First-principles data

Calculations on Sm5Ga3 (space group P4/ncc) with r²SCAN yield a D(E_F) of 0.70 per eV per atom. With r²SCAN, we obtain for ErCuSi (space group No. 194) a ρλ along the worst axis of 63.6 ×10⁻¹⁶ Ω m². Calculations on scandium fluoride (space group No. 167) with r²SCAN yield a principal EFG component V_zz at the Sc site of 0.006 ×10²¹ V/m², a η of the EFG at Sc of 0.00, a size of the Sc NMR quadrupolar coupling C_Q of 0.033 MHz, a highest Sc NQR frequency of 0.007 MHz, a principal EFG component V_zz at the F site of 5.72 ×10²¹ V/m² and a η of the EFG at F of 0.03. Calculations on Sr2MgCu4Sn3 (space group No. 115) with r²SCAN yield a mean atomic volume of 21.8 Å^3/atom. With r²SCAN, we obtain for BaLaB12 (space group No. 123) a principal EFG component V_zz at the Ba site of 0.05 ×10²¹ V/m², a η of the EFG at Ba of 0.00, a size of the Ba NMR quadrupolar coupling C_Q of 0.289 MHz and a highest Ba NQR frequency of 0.145 MHz. With r²SCAN, we obtain for Mg(NO3)3 (space group No. 9) a magnetic polarization J of 0.067 T and a spin polarization of the density of states at the Fermi level of -100 %. Calculations on C16H12I2N4O2 (space group No. 2) with r²SCAN+rVV10 yield an average C Bader charge of 0.23 e, an average H Bader charge of 0.18 e, an average O Bader charge of -1.24 e, an average N Bader charge of -0.90 e and an average I Bader charge of 0.13 e. Calculations on RbTlF2 (space group No. 26) with r²SCAN shifted to the HSE06 gap yield an E_onset (direct absorption, α = 1/μm) of 4.17 eV, a calculated onset energy in excess of the band gap E_g of 0.22 eV, an E_onset (direct absorption, α = 10/μm) of 4.31 eV, an absorption coefficient at 589 nm from direct transitions of 0.00 per μm and an ideal solar cell efficiency for a 0.5 μm thick absorber with direct absorption only of 0.0 %. Calculations on MgRuGe (space group No. 62) with r²SCAN yield a Ru–Ge nearest-neighbor distance of 2.43 Å and a Mg–Ge nearest-neighbor distance of 2.80 Å. With r²SCAN+rVV10, we obtain for Fe-57 Moessbauer spectrometry of C8H5FeNO2S (space group No. 11) an isomer shift (IS) at the Fe site relative to α-Fe of 0.00 mm/s, a QS(Fe) of 1.55 mm/s, a principal EFG component V_zz at the Fe site of 9.12 ×10²¹ V/m² and a η of the EFG at Fe of 0.37. Calculations on Sc2NiIn (space group P4/mmm) with r²SCAN yield a L* value of 72, a redness (a*) of -2, a CIELAB yellow-blue coordinate b* of -2 and a C*_ab of 3. With r²SCAN, we obtain for the 119Sn Mössbauer spectrum of BaGaSn2 (space group P21/m) an average Mössbauer isomer shift (IS) referenced to CaSnO3 or SnO2 of 2.26 mm/s.